Task: estimate the CCSD(T)//ωB97X-D3(BJ) result for gaseous CH2FCH2F (name: 1,2-difluoroethane) (remark: not checked against measurements; the ion is at best metastable; a dipole-bound anion wouldn't show in this basis).
Answer: adiabatic electron affinity (anion is a weakly bound complex of fragments) -0.70 eV

Task: estimate the ωB97M-V//ωB97X-D3(BJ) result for gaseous CF2=CH (name: 2,2-difluorovinyl radical).
Answer: EA (adiabatic) 1.95 eV